First-principles data

CuAu-ordered GaAs0.5P0.5 by hybrid DFT (HSE06) (remark: doubtful: it includes the strain energy of another functional's geometry) → alloy formation enthalpy from the F-43m parent compounds GaP and GaAs 8.498 meV/atom